Q: What does r2SCAN give for an O atom (bonded to 2 In and 3 Zn; 3.54 Å from the defect) at an O vacancy holding one H (charge -1; as H on metal; the missing O was bonded to 1 In, 1 Ga and 1 Zn; nearest metals Ga at 1.8 Å, Zn at 1.9 Å, In at 2.6 Å, Ga at 2.8 Å and Ga at 3.4 Å) in amorphous InGaZnO4 of low density (5.53 g/cm³) (remark: not checked against measurements; a learned potential made the glass; metals trap two of the electrons, and in HSE06 such forms are almost never as stable as charge +1; without the cell's charged background, about 0.2 eV higher per unit of positive charge; with the core hole its sign may differ)?
A: The initial-state O 1s binding-energy shift (relative to its element's mean in the defect-free film) is 0.31 eV and the initial-state O 1s binding-energy shift (relative to the same atom without the defect) is 0.10 eV.

Q: What does PBE0-D3(BJ)/SMD//B3LYP-D4 give for Si-O hydrolysis of Si(OH)3-OSn(OH)3 (Sn silicate cluster) aided by H3PO4(aq) (3 additional explicit water molecules, 1 M etchant, associative mechanism) (remark: this method missed its lab check; the metal has fewer neighbors than in many solids, so may react far more easily than its film; the metal may hold too few waters; forms with a further bridge, which can be much lower, were left out)?
A: The Gibbs energy barrier at 25 °C (largest rise from the reactants or any minimum reached first) is 66.3 kJ/mol and the log10 of the Eyring rate per bond in s⁻¹ (25 °C, 1 mol/L of etchant) is 1.2.

Task: estimate the r²SCAN on r²SCAN+rVV10 geometries result for a C atom (bonded to 3 H and C) of intact adsorbed EtOH on 0.5 ML O(3-fold hollow)/Mo(110)-(2×1) (at a coverage of 0.89/nm²) (remark: the hole is probably overscreened in this small cell).
Answer: Bader charge of C (with the core hole, counting its charge) -1.12 e and adsorbate's gain of Bader electrons with the core hole (which overstates the charge transfer) 0.29

Q: What does ωB97M-V/SMD//B3LYP-D4 give for the intermediate in the aqueous oxidation of the Ge-H bond of Ge(OH)3-H by HO2⁻ (3 further explicit waters, etchant at 1 mol/L, multistep oxidation; at this point: adduct)?
A: The Ge-H Wiberg bond order (bond to the leaving group) is 0.84, the intrinsic atomic orbital charge on the central Ge is 1.44 e and the intrinsic atomic orbital charge on the leaving H is -0.16 e.

Task: estimate the RPBE result for Co(0001)-supported Pd5 cluster (lowest-energy structure lying parallel to the surface).
Answer: shortest Pd-Pd distance within the cluster 2.76 Å, shortest distance to a surface Co atom 2.52 Å, net Bader charge on the cluster -1.00 e, net Hirshfeld spin moment on the cluster 1.5 μB and adhesion energy against the free cluster frozen in this shape (positive if bound) 9.64 eV

Q: What does r2SCAN give for an O atom (bonded to 2 In and 2 Zn; 3.54 Å from the defect) at interstitial H (charge -1; as H on metal; nearest metals Zn at 1.7 Å, Zn at 1.7 Å, Zn at 2.7 Å, In at 2.9 Å and Zn at 3.0 Å) in a-InGaZnO (In:Ga:Zn = 1:1:2) (remark: such values missed their lab check; a learned potential made the glass; usually not the lowest form at this charge)?
A: The quadrupole coupling C_Q of ¹⁷O is 4.36 MHz and the field-gradient asymmetry η is 0.49.

Q: What does RPBE give for the Cl_Ni defect in Al3 Ni5 (Cmmm) (Ni 2a site, a < b) (remark: not checked against measurements)?
A: The formation energy relative to that of Cl's most stable site (extreme Ni-rich limit, where a native defect costs no energy) is 0.66 eV, the formation energy relative to that of Cl's most stable site (extreme Al-rich limit, where a native defect costs no energy) is 0.13 eV and the formation energy relative to that of Cl's most stable site (chemical potentials midway between their two extremes) is 0.23 eV.

Task: estimate the r2SCAN result for wurtzite Al0.75Sc0.25N with B on 12.5% of the cation sites (stress-free, one quasi-random Al30Sc12B6N48 cell) (remark: not checked against measurements).
Answer: lattice constant a 3.202 Å and lattice constant c 4.873 Å

Task: estimate the PBE0-D3(BJ) result for the gas-phase reaction SbF2 → SbF + F.
Answer: bond dissociation enthalpy at 298 K 431.5 kJ/mol and reaction entropy at 298 K and 1 bar 111 J/(mol K)

Task: estimate the HSE06+D3(BJ)//r²SCAN+rVV10 result for Mo_2 on the α-cristobalite SiO2(101) surface, surface F concentration 4.9 nm⁻² (lowest-energy isomer identified, without surface reaction) (remark: the same calculation in r2SCAN+rVV10 missed its lab check).
Answer: binding energy per atom against free atoms (positive if bound) 1.47 eV

Task: estimate the HISS result for the Pt_Ga defect in CuAu-I ordered In0.5Ga0.5As (N↑ − N↓ equivalent to 0 μB at q = +1 and 1 μB at q = 0) (remark: the spin is unsure; from an extrapolated curve; such barriers missed their lab check, and real ones can be far lower).
Answer: classical capture barrier from the configuration-coordinate curves (electron capture at charge +1) 0.92 eV

Q: What does r²SCAN+rVV10 give for the initially bare (110) surface of rutile SnO2 after exchanging 0.8 oxygen atoms per square nanometer for 2 chlorine atoms apiece (1.29 nm² supercell) (remark: sensitive to the slab's thickness)?
A: The mean Bader charge before the modification (surface Sn bonded to 1 Cl of the added atoms) is 2.55 e, the mean Bader charge after the modification (surface Sn bonded to 1 Cl of the added atoms) is 2.52 e, the mean length of the intact back bonds to O before the modification (surface Sn bonded to 1 Cl of the added atoms) is 2.081 Å and the mean length of the intact back bonds to O after the modification (surface Sn bonded to 1 Cl of the added atoms) is 2.070 Å.

Q: What does TASK on r²SCAN geometries give for arsenic-doped Si3Ge (P-4m2) containing 1.9×10²⁰ cm⁻³ of substitutional As_Ge (1.56% of that sublattice) (neutral dopants arranged periodically in an ordered alloy, fixed undoped r2SCAN cell, without spin-orbit interaction) (remark: the same calculation in HSE06 missed its lab check)?
A: The computed change in the band gap (undoped host with as many electrons in jellium) is -0.008 eV.

Q: What does r²SCAN+rVV10 give for the band of the Si-H stretch of SiH bonded to three Si (one mode per cell) at the reacting site after the step Si-H* + HfBr4 → Si-HfBr3* + HBr on H–Si(100)(2×1) with one Si–H bond per dimer atom (1.2 nm² surface cell) (remark: the product may have lower forms)?
A: The mean length of the stretching bonds is 1.489 Å and the Cartesian force constant between the bond's two atoms (along the bond) is 16.3 eV/Å².

Task: estimate the transition-state theory on optB88-vdW//r²SCAN+rVV10 result for the reaction Hf(NEtMe)4 → HfC12H32N4(H)* (in which the surface's O-H bond parts, with what it took from the surface in brackets; Hf(NEtMe)4 = tetrakis(ethylmethylamido)hafnium) at a full inhibitor layer of aniline (bound by aniline + OH* → C6H6N* + H2O; 4.2 per nm²) on OH-terminated amorphous HfO2 (6.7 OH nm⁻²) (1.19 nm² supercell, gas pressure 10 Pa) (remark: not checked against measurements; a surface atom is drawn up, over an unknown barrier; an unconfirmed saddle; crowded by its periodic images; one patch of a glass that a learned potential made; with estimated vibrations).
Answer: log10 of the rate constant of the reaction from the adsorbed state in s⁻¹ (250 °C) -8.7

Q: What does B3LYP-D4/C-PCM give for the second intermediate in the aqueous cleavage of the Si-N bond of Si(NHSiH3)(NH2)2-NH2 (a cluster model of silicon nitride) by H3PO4 (3 further explicit waters, etchant at 1 mol/L, associative path; at this point: adduct)?
A: The Si-N distance (bond to the leaving group) is 1.961 Å, the Si-O distance (new bond) is 1.673 Å and the angle between the new bond and the bond to the leaving group is 91 degrees.

Task: estimate the HSE06 result for O_N-C_Si in beta-silicon nitride (charge 0, spin 1/2, on the N site with 3 Si at a mean 1.73 Å, about Cs symmetry, nucleus: Si with 4 N at 1.73 to 1.74 Å, 4.68 Å from the atom with the most spin, mean of 2 alike) (remark: the isotropic part lacks core polarization).
Answer: isotropic ²⁹Si hyperfine coupling a -4.21 MHz and axial ²⁹Si hyperfine coupling b (A∥ = a + 2b) 0.12 MHz

Task: estimate the LDA result for tetragonal (P42/nmc) Hf0.5Zr0.5O2 with Al on 6.25% of the cation sites and compensating vacancies on 1.56% of the O sites (clamped to the polar phase's (001) plane at +1% biaxial strain, in its own lowest orientation, one quasi-random Hf15Zr15Al2O63 cell) (remark: not checked against measurements; the tetragonal cell is distorted, and is tetragonal only on average).
Answer: shortest edge of the pseudocubic cell 5.002 Å, middle edge of the pseudocubic cell 5.027 Å and longest edge of the pseudocubic cell 5.230 Å

Q: What does r²SCAN+rVV10//rev-vdW-DF2 give for the reaction 2 Ru(chd)(CO)3(g) + 3 SiH3N(CH3)2(g) → Ru2Si3(s) + 2 C6H6(g) + 3 CH3NCH2(g) + 6 CO(g) + 8 H2(g) (chd: 1,3-cyclohexadiene) (remark: this method missed its lab check, putting depositions too far uphill)?
A: The electronic reaction energy is 7.02 eV, the reaction free energy with each gas at 1 bar (200 °C) is -3.14 eV, the reaction free energy with each gas at 1 bar (300 °C) is -4.95 eV and the reaction free energy with each gas at 1 bar (400 °C) is -6.76 eV.

Q: What does rev-vdW-DF2//r²SCAN+rVV10 give for the reaction Mg(HCOO)* + Cl* + HCOOH(g) → Mg(HCOO)2* + HCl(g) at a top Mg atom (originally bonded to 5 Cl) on MgCl2 surface with (10-14) orientation (1.56 nm² supercell) (remark: not checked against measurements)?
A: The reaction energy of the ligand's uptake is -0.15 eV.

Q: What does RPBE + dilute-defect thermodynamics give for palladium monosilicide (Pnma) (0.2 at% Pd above stoichiometry) (remark: the same calculation in r2SCAN missed its lab check on diffusion in compounds; a lower path may exist)?
A: The effective activation energy at 300 °C of diffusion by the Pd vacancy, formation plus migration (along a) is 3.53 eV, the effective activation energy at 300 °C of diffusion by the Pd antisite-vacancy pair, formation plus migration (along a) is 1.28 eV, the effective activation energy at 300 °C of diffusion by the Si antisite-vacancy pair, formation plus migration (along a) is 6.00 eV, the effective activation energy at 300 °C of diffusion by the divacancy, formation plus migration (along a) is 2.20 eV and the effective activation energy at 300 °C of diffusion by the Si interstitial, formation plus migration (along a) is 3.86 eV.

Q: What does r²SCAN+rVV10 give for a rutile cell of 12 TiO2 formula units with 1 Ti replaced with Be and 1 O atom removed (lowest-energy configuration found, relaxed to zero stress, space group P1, parent rutile axes with a ≤ b) (remark: not checked against measurements)?
A: The lattice constant a is 4.601 Å, the lattice constant b is 4.606 Å, the lattice constant c is 2.936 Å, the volume per formula unit is 31.10 Å³ and the largest deviation of a cell angle from 90° is 0.9 degrees.

Q: What does ωB97X-D3(BJ) give for gaseous PO(OMe)⁻ (doublet, anion of: methoxooxophosphorus)?
A: The Hirshfeld charge on the P atom is -0.16 e, the Hirshfeld charge on the lone O on the central P is -0.51 e, the Hirshfeld charge on the methoxo ligand is -0.33 e, the Hirshfeld spin population on the P atom is 0.69, the Hirshfeld spin population on the lone O on the central P is 0.21 and the Hirshfeld spin population on the methoxo ligand is 0.10.

Task: estimate the r²SCAN+rVV10 result for substitutional defect Cu_Se in an unsupported 2H-MoSe2 sheet one monolayer thick (remark: not checked against measurements).
Answer: formation energy when neutral (from fcc Cu and solid Se) 3.57 eV